HSEsol predicts that a sheet of ZrS2 (two layers, turned 180°, S over a deeper S) has an ionization potential (IP) of 6.93 eV.
HSE06 predicts that a sheet of InTe (two layers, parallel, Te over Te) has a computed electronic band gap of 1.89 eV.
HSE06 predicts that a free-standing 2D crystal of tungsten ditelluride (WTe2) (two layers, turned 180°, Te over W) has a conduction band minimum below the vacuum level of 3.48 eV.
PBE+D3(BJ) predicts that a free-standing 2D crystal of GaInS2 (remark: doubtful) has an ionization potential (IP) of 6.26 eV.
PET-OMAD-S+D3(BJ) (machine-learned potential) gives TiSi2C3 (P63mc) a cell volume per atom of 11.0 Å³ per atom.
PBEsol+D3 predicts that a free-standing 2D crystal of BiSbSeTe2 (two layers, parallel, Te over Se) (remark: doubtful) has a conduction band minimum below the vacuum level of 4.58 eV.
optB86b-vdW gives CuPtCoTi (#47) (remark: doubtful: it includes the strain energy of another functional's geometry) an enthalpy of formation of -0.49 eV/atom.
WC predicts that a free-standing 2D crystal of titanium diselenide (TiSe2) (two layers, parallel, Se over Ti) (remark: doubtful) has a conduction band minimum below the vacuum level of 5.85 eV.